First-principles data

bare Ru(0001) vs. a-HfO2 (6.7 OH/nm²), initial uptake of bis(ethylcyclopentadienyl)ruthenium after the inhibitor (dimethylamino)trimethylsilane (100 Pa; a layer with a one-molecule gap in each cell wherever it stays), partial pressure of the precursor: 10 Pa by transition-state theory on optB88-vdW//r2SCAN+rVV10 (no better than guessing on published processes) (remark: r2SCAN+rVV10 missed its lab check on sticking probabilities; first steps on ideal surfaces, not a film's selectivity; one patch of a glass that a learned potential made; the limits are for a further step that takes 1 s or no time; this approach missed its lab check on selectivity; uptake on HfO2 is rough; uptake on Ru(0001) may be too high) => log10 uptake-rate ratio, Ru(0001) over HfO2, at 150 °C (lower bound) 0.0, upper limit of the log10 uptake-rate ratio Ru(0001)/HfO2 at 150 °C 18.7